Calculated properties

compound & space group & system & functional & remark & result & measured \\
\hline
Sr$_{2}$SeTe & P4/mmm, No. 123 & - & GLLB-SC & - & computed band-gap energy 3.8 eV & - \\
Nb-Ru compound Nb$_{2}$Ru$_{3}$ & I4/mmm, No. 139 & - & PBEsol & - & atomic volume 15 Å3/atom & - \\
strontium silver oxide (SrAgO$_{2}$) & P4/mmm, No. 123 & under uniaxial strain of +0.8% in the [001] direction & HISS & - & atomic volume 15 Å3/atom & - \\
magnesium silver tin sulfide (MgAg$_{2}$SnS$_{4}$) & P$\bar{4}$2m, No. 111 & - & r2SCAN0 & - & atomic volume 24 Å3/atom & - \\
Pb$_{3}$CdSSe$_{3}$ & Cm, No. 8 & - & PBEsol & doubtful & CBM effective mass 0.19 m0 & - \\
chalcopyrite CuGaTe2 & I-42d & - & AM05 & - & formation energy -0.2 eV/atom & formation enthalpy = -168.2 kJ/mol, or -0.4358 eV/atom \\
In$_{2}$PSb & R3m, No. 160 & - & LDA & without LO-TO splitting & top zone-centre optical mode 314 cm-1 & - \\
CuAg$_{2}$C$_{3}$N$_{3}$S$_{3}$ & Cm, No. 8 & - & r2SCAN+D4 & - & orientationally averaged electronic relative permittivity ε$_{r}$,∞ 3.741; static refractive index n(0) averaged over directions 1.934 & - \\
LuTaN$_{2}$O & Pmc2$_{1}$, No. 26 & - & r2SCAN & - & atomic volume 12 Å3/atom & - \\
Rh-Zn-In compound Rh$_{2}$ZnIn & P4/mmm, No. 123 & (110) biaxial strain, ε$_{∥}$ = +2%, ε$_{⊥}$ = 0 & HSE06 & without LO-TO splitting & top zone-centre optical mode 196 cm-1 & - \\
FePd3 & P4/mmm & - & LDA & - & atomic volume 14 Å3/atom & - \\
Ti-Ag compound Ti$_{2}$Ag & I4/mmm, No. 139 & under uniaxial strain of -1.5% in the [001] direction, other dimensions fixed & HSE06 & without LO-TO splitting & top zone-centre optical mode 318 cm-1 & - \\
Zn3PtGa4 & P4/mmm & - & PET-OMat-S (machine-learned potential) & - & formation energy -0.1 eV/atom & - \\
W3Nb & Pmm2 & - & HSE06 & doubtful & density of electronic states g(E) within roughly 0.2 eV on either side of the Fermi level 0.576 states/eV per atom & - \\
Al3GaTe2SeS & Cm & - & rVV10 & - & formation energy -0.6 eV/atom & - \\
Sc$_{2}$SbS & R$\bar{3}$m, No. 166 & - & HSE06 & without LO-TO splitting & top zone-centre optical mode 295 cm-1 & - \\